Calculated properties

RbTiSe2, (001) film, about 8 Å thick (on the ordered crystal's own axes); DFT (PBEsol); unit cell dimension a 7.509 Å; unit-cell edge length b 12.12 Å; average nearest-neighbor distance ⟨dNN⟩ 2.645 Å; thickness t measured between outermost atomic centres 6.732 Å
PdIrTe3 (Cmc21); r2SCAN meta-GGA; unit cell dimension a 4.058 Å; unit-cell edge length b 20.96 Å; unit-cell edge length c 5.514 Å; density ρ 9.649 g/cm3; average nearest-neighbor distance ⟨dNN⟩ 2.674 Å; minimum interatomic distance 2.647 Å
ZrTa4 (I4/m); r2SCAN meta-GGA; unit cell dimension a 7.548 Å; unit-cell edge length c 3.332 Å
Co2PdNi4 (R-3m); r2SCAN meta-GGA; unit cell dimension a 2.528 Å; unit-cell edge length c 43.05 Å; density ρ 9.599 g/cm3; average nearest-neighbor distance ⟨dNN⟩ 2.466 Å; minimum interatomic distance 2.454 Å
Sn7Ge2Si5 (Imm2); r2SCAN meta-GGA; unit cell dimension a 4.230 Å; unit-cell edge length b 4.261 Å; unit-cell edge length c 42.63 Å
TiRuAgAl (I-4m2); r2SCAN meta-GGA; unit cell dimension a 3.748 Å; unit-cell edge length c 8.589 Å
TlBr2I (P63/mmc), S replacing I, 1 in every 8 substituted; r2SCAN meta-GGA; unit cell dimension a 5.189 Å; unit-cell edge length c 16.27 Å; mean distance between the dopant and its 2 nearest neighbours 2.434 Å; relative change in mean atomic volume -4.540 %
Ag3Al (P4/mmm); r2SCAN meta-GGA; unit cell dimension a 2.913 Å; unit-cell edge length c 15.80 Å
Ga6N3P2As (C222), Hg replacing Ga (site 2 of 2), 16.7% Hg doping; r2SCAN meta-GGA; unit cell dimension a 5.143 Å; unit-cell edge length b 14.97 Å; unit-cell edge length c 5.094 Å; mean distance between the dopant and its 2 nearest neighbours 2.304 Å; relative change in mean atomic volume 4.725 %
RbLaTl2Br6 (R3), Sr replacing Rb, 1 in every 4 substituted; r2SCAN meta-GGA; unit cell dimension a 8.350 Å; unit-cell edge length c 20.34 Å; mean distance between the dopant and its 6 nearest neighbours 3.079 Å; relative change in mean atomic volume -2.631 %
KLiPdCl6 (P312); r2SCAN meta-GGA; unit cell dimension a 6.326 Å; unit-cell edge length c 6.947 Å
WZ InAs; HSE06 hybrid DFT; unit cell dimension a 4.312 Å; unit-cell edge length c 7.077 Å; vs measured: a = 4.274 Å (wurtzite)